DFT results

* Mn3PtAs in P-4m2: r2SCAN formation energy -0.15 eV/atom
* Nb10AgAu in C2/m: PBEsol elastic Debye temperature 309.5 K
* ordered Cd0.5Hg0.5Te in R3m: PBEsol volume 34.3 Å³/atom
* LiYSeTe in P3m1: PBEsol lowest optical phonon at the zone centre (negative if imaginary) 88.17 cm⁻¹, mean electronic relative permittivity 6.699, mean lattice thermal conductivity at 300 K 6.544 W/(m K), lattice thermal conductivity across the c axis at 300 K 8.233 W/(m K), lattice thermal conductivity along the c axis at 300 K 3.165 W/(m K), mean lattice thermal conductivity at 300 K with a single isotope of each element 6.654 W/(m K)
* Pt5Si in P-1: r2SCAN density of states within about 0.4 eV of the Fermi level 0.726 states/eV per atom, highest zone-centre vibration of the computed cell 396.9 cm⁻¹
* ordered Cs1.5Na0.5Mo0.5W0.5O4 in P3m1: r2SCAN lattice constant a 6.349 Å, lattice constant c 8.246 Å, density 4.784 g/cm³, mean distance to the nearest neighbour 2.093 Å, shortest distance from Mo to its first shell of neighbours 1.754 Å, longest distance from Mo to its first shell of neighbours 1.779 Å
* B2 NiAl in Pm-3m: PET-OMAD-S (machine-learned potential) longitudinal speed of sound in a polycrystal 6.262 km/s, transverse speed of sound in a polycrystal 3.186 km/s, elastic Debye temperature 467.8 K
* HfZrTaCu in I4/mmm: r²SCAN+SOC density of states within about 0.4 eV of the Fermi level 0.864 states/eV per atom